Crystal	Space group	System	Functional	Result
monoclinic SbTeSe	C2/m	-	r2SCAN+rVV10	formation energy -0.15 eV per atom
BaGeN2	Cmce	-	r²SCAN	formation energy -0.69 eV per atom
Y2RhSe	R-3m	-	r²SCAN	shear modulus 36 GPa; Young's modulus 94 GPa
hexagonal CrHf2N4 (chromium hafnium nitride)	P63/mmc	-	r²SCAN	shear modulus 94 GPa; Young's modulus 246 GPa
K4TlVMo2O12	P-1	-	r²SCAN	energy above competing phases 28 meV/atom
orthorhombic Ba6PtBi2 intermetallic	Immm	-	r2SCAN+rVV10	density 6.45 g/cm³; energy above competing phases 118 meV/atom; cohesive energy 3.53 eV/atom; states at Fermi level 0.44 per eV per atom
tetragonal Ni2RhO6 (nickel rhodium oxide)	P42/mnm	-	r²SCAN	calculated band gap 0.00 eV
monoclinic Be2SiCN4	Pc	F interstitial defect (F_{i})	the study of a defect (r2SCAN, against HSE06's band edges)	defect's formation energy in mid-gap, under the growth that favours it 6.39 eV; mid-gap cost of interstitial F from its element 2.06 eV